* reaction Ru(acac)2(CO)2* → Ru(CH3C(O)CHC(CH2)O)(acac)(CO)2* + H* on Ru(0001) precovered with 12.6 Si per nm², 1.59 nm² cell, acac: acetylacetonate: harmonic transition-state theory on rev-vdW-DF2 (remark: this method missed its lab check on clean surfaces' barriers; the surface itself rearranges; an adsorbed state may be short-lived; the layer has a lower arrangement that the search missed; the barrier may be far too high, as the path may not begin at the reactant's lowest pose; the layer rearranges into a lower form than its reference; the search may have missed a lower arrangement of the layer; only an estimate, as no saddle converged; may be too fast, as any rise to the separated fragments isn't counted) log₁₀ of the forward rate constant kf (s⁻¹) at 200 °C 5.6, log₁₀ of the forward rate constant kf (s⁻¹) at 300 °C 6.4, log₁₀ of the forward rate constant kf (s⁻¹) at 400 °C 7.0
* the reaction CH2CCCHCHC* → CHCCCHCHC* + H* on Ir(211): harmonic transition-state theory on r2SCAN+rVV10//rev-vdW-DF2 (remark: the same calculation in rev-vdW-DF2 missed its lab check on barriers) log₁₀ of the forward rate constant kf (s⁻¹) at 200 °C 6.6, log₁₀ of the forward rate constant kf (s⁻¹) at 300 °C 7.9, log₁₀ of the forward rate constant kf (s⁻¹) at 400 °C 8.8, base-10 logarithm of the per-site reverse rate constant in s⁻¹ at 300 °C and unit coverages 3.0
* the reaction MoO(OH)* → MoO* + OH* on Mo(110): harmonic transition-state theory on r2SCAN+rVV10//rev-vdW-DF2 (remark: the same calculation in rev-vdW-DF2 missed its lab check on barriers) log₁₀ of the forward rate constant kf (s⁻¹) at 200 °C 7.7, log₁₀ of the forward rate constant kf (s⁻¹) at 300 °C 8.6, log₁₀ of the forward rate constant kf (s⁻¹) at 400 °C 9.3, base-10 logarithm of the per-site reverse rate constant in s⁻¹ at 300 °C and unit coverages 9.5
* transfer of one nitrogen atom from adsorbed MoO2NCl to the Mo/N-terminated β-Mo2N(001) surface to leave adsorbed MoO2Cl: harmonic transition-state theory on r2SCAN+rVV10//rev-vdW-DF2 (remark: the same calculation in rev-vdW-DF2 missed its lab check on barriers) log₁₀ of the forward rate constant kf (s⁻¹) at 200 °C 3.3, log₁₀ of the forward rate constant kf (s⁻¹) at 300 °C 5.0, log₁₀ of the forward rate constant kf (s⁻¹) at 400 °C 6.3, base-10 logarithm of the per-site reverse rate constant in s⁻¹ at 300 °C and unit coverages 3.3
* the reaction Al(Me-amd)(CH3)2* → Al(CH3)2* + Me-amd* on Rh(111), Me-amd: N,N'-dimethylacetamidinate: harmonic transition-state theory on RPBE//rev-vdW-DF2 log₁₀ of the forward rate constant kf (s⁻¹) at 200 °C 10.8, log₁₀ of the forward rate constant kf (s⁻¹) at 300 °C 11.3, log₁₀ of the forward rate constant kf (s⁻¹) at 400 °C 11.7, base-10 logarithm of the per-site reverse rate constant in s⁻¹ at 300 °C and unit coverages 7.0, log10 of the reactive sticking coefficient at 300 °C -9.5